- clean Si(001)-2×1, strained by +3.0% in its plane, reaction PH3(g) → PH2* + H* (dissociative adsorption) at the two atoms of one dimer (bare Si and bare Si), 2.51 nm² cell: rev-vdW-DF2//r2SCAN+rVV10 (remark: not checked against measurements) adsorption energy before reaction (negative if bound) -1.13 eV, reaction energy (from the separated reactants to the product) -2.21 eV
- bulk solid HfF₄ [C2/c], etch reaction HfF4(s) + 4 CH4(g) → Hf(CH3)4(g) + 4 HF(g): rev-vdW-DF2//r2SCAN+rVV10 (remark: only r2SCAN+rVV10 has a lab check's verdict) overall reaction energy per atom removed 11.59 eV
- InGaZnO₄ in a low-density amorphous state at 5.53 g/cm³, O atom (neighbours Ga at 1.81 Å (which has 3 O), In at 2.16 Å (5 O), In at 2.18 Å (6 O); 3.17 Å from the defect) at an O vacancy (charge +1; the missing O was bonded to 3 In and 1 Ga; nearest metals In at 1.8 Å, Ga at 2.0 Å, In at 2.5 Å, In at 2.6 Å and Zn at 3.2 Å): HSE06 on r2SCAN geometries (remark: not checked against measurements; a learned potential made the glass; this form is never the stable one in HSE06) isotropic ¹⁷O hyperfine coupling -30.2 MHz, principal ¹⁷O hyperfine value (smallest in size) -19.0 MHz, principal ¹⁷O hyperfine value (middle in size) -19.2 MHz, principal ¹⁷O hyperfine value (largest in size) -52.4 MHz
- a-SiO₂ (4.1 OH/nm²), reaction O-H* + HfCl4 → O-HfCl3* + HCl at a full inhibitor layer of butyltrihydroxysilane (bound by Si(nBu)(OH)3 + H* → SiC4H11O2* + H2O; 2.8 per nm²), less one molecule per cell,, surface cell area 1.45 nm²: r2SCAN+rVV10 (remark: one patch of a glass that a learned potential made; the slab has a lower form) reacting H-Cl distance at the transition state 1.41 Å, reacting Hf-O distance at the transition state 2.11 Å, reacting O-H distance at the transition state 1.47 Å, reacting Hf-Cl distance at the transition state 2.68 Å
- the reaction acac* + CH3OH* → Hacac* + CH3O* on Ru(10-11), Hacac: acetylacetone (enol), acac: acetylacetonate: harmonic transition-state theory on RPBE//rev-vdW-DF2 log10 of the forward rate constant in s⁻¹ (200 °C, per site at unit coverages) 7.0, log10 of the forward rate constant in s⁻¹ (300 °C, per site at unit coverages) 7.9, log10 of the forward rate constant in s⁻¹ (400 °C, per site at unit coverages) 8.6, log10 of the backward rate constant in s⁻¹ (300 °C, per site at unit coverages) 8.8
- ScAl₇N₈ (scandium aluminum nitride) [Cm], As interstitial, ordered alloy: HSE06 hybrid DFT (remark: a lower state may be missing; this method missed its lab check on levels) emission width at 300 K (electron capture at charge +1) 0.60 eV
- a-Al₂O₃ (7.2 OH/nm²), reaction C2H5S* → C2H4 + S* + H* at a full inhibitor layer of ethanethiol (bound by EtSH + OH* → C2H5S* + H2O; 4.5 per nm²), surface cell area 1.11 nm²: r2SCAN+rVV10 (remark: one patch of a glass that a learned potential made; the slab has a lower form) Bader charge of the reacting O atom at the transition state -1.60 e, Bader charge of the reacting S atom at the transition state -1.45 e, Bader charge of the reacting H atom at the transition state 0.44 e
- reaction RhO(EtCp)* → Rh(EtCp)* + O* on Rh(211): harmonic transition-state theory on optB88-vdW//rev-vdW-DF2 (remark: the same calculation in rev-vdW-DF2 missed its lab check on barriers; the barrier may be far too high, as the path may not begin at the reactant's lowest pose) log10 of the backward rate constant in s⁻¹ (300 °C, per site at unit coverages) 7.9
- decomposition of adsorbed CH₂CH(O)CHCH to adsorbed CH₂CHO and adsorbed C₂H₂ on the Mo(110) surface: r2SCAN+rVV10//rev-vdW-DF2 (remark: the same calculation in rev-vdW-DF2 missed its lab check; the barrier may be too low, as DFT didn't follow the whole path) activation barrier from the adsorbed reactant 0.34 eV
- gas-phase ligand exchange between SiBr₄ and AlCl₃ to form SiBr₃Cl and AlBrCl₂: transition-state theory with Eckart tunneling on ωB97M-V//ωB97X-D3(BJ) (remark: not checked against measurements) log10 of the reaction probability per collision (100 °C, high-pressure limit) -13.8, log10 of the reaction probability per collision (200 °C, high-pressure limit) -12.0, log10 of the reaction probability per collision (300 °C, high-pressure limit) -10.8, log10 of the reaction probability per collision (400 °C, high-pressure limit) -10.0
- an O vacancy near the interface of amorphous SiO2 on amorphous InGaZnO4, 2.2 Å into the amorphous InGaZnO4 from interface 2, total charge 0, reaction: the O vacancy + H2 → 2 H on its cations: r2SCAN + harmonic transition-state theory (remark: one path at one site in one model; an end point may not be fully relaxed; the products have a lower arrangement; only H's modes are counted; no tunnelling; not checked against measurements) kinetic isotope effect on the reverse rate, hydrogen over deuterium (at 125 °C) 2.0, kinetic isotope effect on the reverse rate, hydrogen over deuterium (at 400 °C) 1.7
- hydroxylated monoclinic HfO₂ (1̄11) facet with 2.3 terminal OH and 2.3 μ-OH groups per nm², surface O atom (bonded to 3 Hf, and to Hf of the adsorbate; 1.3 Å below the adsorbate-free surface's top heavy atom) beside the adsorbed product of the step O-Hf(NMe2)3* → O-HfH(NMe2)2* + MeN=CH2 (earlier: Hf(NMe2)4 binds at O-H and loses NMe2 as HNMe2), θ = 0.76 nm⁻²: r2SCAN on r2SCAN+rVV10 geometries (remark: the product may have lower forms) Bader charge of O (ground state) -1.36 e, Bader charge of O (with the core hole, counting its charge) -0.83 e
- an isolated pair of neutral K and Ca atoms, lowest electronic state found, relative to the separate atoms: scalar-relativistic ωB97M-V (remark: not checked against measurements) interaction energy (1.8 Å apart) 8.128 eV, interaction energy (2 Å apart) 4.874 eV, interaction energy (2.2 Å apart) 3.192 eV, interaction energy (2.4 Å apart) 2.260 eV, interaction energy (2.6 Å apart) 1.674 eV, interaction energy (2.8 Å apart) 1.158 eV
- ZrO₂ (polar orthorhombic, Pca2_1) with Al on 6.25% of cation sites and O-site vacancies of which 1.56% of O sites are compensating and 1.56% uncompensated, zero external stress, random alloy modelled by one Zr₃₀Al₂O₆₂ SQS: r2SCAN+rVV10 (remark: not checked against measurements) mean static permittivity (at fixed strain) 27.3, mean optical permittivity 5.17, static permittivity along the long axis a (at fixed strain) 21.6, static permittivity along b (at fixed strain) 27.3, static permittivity along the polar axis c (at fixed strain) 33.1
- N-adsorbed Cu(110) (θ = 11.2 N/nm², initially adsorbate-free surface), removal of one surface atom as Cu(g), 0.72 nm² supercell: r2SCAN+rVV10 (remark: not checked against measurements; a rebuilt layer, which a real surface needn't reach; an upper bound) removal energy (at the easiest site found, with any ligands taken from the surface) 4.48 eV
- host-atom diffusion in bulk Ir: r2SCAN+rVV10 (remark: the same calculation in r2SCAN missed its lab check) activation energy including any defect formation 4.61 eV
- La₄CoCd intermetallic [F4̄3m], structure optimized with r2SCAN: LAK + Boltzmann transport with a constant mean free path (remark: the same calculation in r2SCAN missed its lab check) apparent carrier density from the size of the mean Hall coefficient at 295 K 0.515 ×10²² cm⁻³, Hall mobility at 295 K per nm of mean free path 2.63 cm²/(V s)
- a-In-Zn-O (cation ratio In:Zn = 1:1), Zn atom (bonded to 4 O and 1 H; to 4 O without the defect; 1.93 Å from the defect) at interstitial H (charge -1; as H on metal; nearest metals In at 1.8 Å, Zn at 1.9 Å, In at 2.5 Å, In at 2.8 Å and Zn at 2.8 Å): r2SCAN meta-GGA (remark: not checked against measurements; a learned potential made the glass; usually not the lowest form at this charge; without the cell's charged background, about 0.2 eV higher per unit of positive charge; with the core hole its sign may differ) initial-state Zn 1s binding-energy shift (relative to its element's mean in the defect-free film) 0.08 eV, initial-state Zn 1s binding-energy shift (relative to the same atom without the defect) 0.13 eV
- TiBe intermetallic [Pm3̄m], structure optimized with r2SCAN: DFT (PBEsol) ballistic conductance per area (across the (001) plane) 0.225 ×10¹⁵ S/m², ballistic conductance per area (across the (110) plane) 0.228 ×10¹⁵ S/m², ballistic conductance per area (across the (111) plane) 0.228 ×10¹⁵ S/m²
- Al₃Y intermetallic [P6₃/mmc], substitutional Cl on the Al site: r2SCAN + defect scattering theory (remark: not checked against measurements) residual resistivity in the dilute limit (averaged over directions) 54.0 μΩ cm per at.%, residual resistivity in the dilute limit (along a) 66.6 μΩ cm per at.%, residual resistivity in the dilute limit (along c) 28.9 μΩ cm per at.%
- hydroxylated m-ZrO₂(1̄11) slab carrying 4.5 bridging OH per nm², reaction O-H* + Mo(C6H6)2 → O-Mo(C6H6)(C6H6·H)*, cell footprint 1.33 nm², gas pressure set to 10 Pa: transition-state theory on optB88-vdW//r2SCAN+rVV10 (remark: r2SCAN+rVV10 missed its lab check on sticking probabilities; a lower path may exist; from a constrained structure, not a true saddle; with estimated vibrations) log10 of the rate constant of the reaction from the adsorbed state in s⁻¹ (250 °C) -13.3
- TaN [P-6m2], interstitial O, most stable site, O next to 3 Ta and 6 N, O taken from O2 gas: r2SCAN+rVV10 on rescaled r2SCAN geometries (remark: not checked against measurements) solution energy (without zero-point energy) 0.04 eV, solution energy (with zero-point energy from r2SCAN) 0.13 eV
- loss of one H atom from adsorbed CH₃CH₂CH₃ to the Al/Co-terminated CoAl(110) surface, leaving CH₃CH₂CH₂* and H*: harmonic transition-state theory on optB88-vdW//rev-vdW-DF2 (remark: the same calculation in rev-vdW-DF2 missed its lab check on barriers) log10 of the forward rate constant in s⁻¹ (200 °C) 5.5, log10 of the forward rate constant in s⁻¹ (300 °C) 6.6, log10 of the forward rate constant in s⁻¹ (400 °C) 7.4, log10 of the backward rate constant in s⁻¹ (300 °C, per site at unit coverages) 5.8, log10 of the reaction probability per collision from the gas (300 °C) -5.2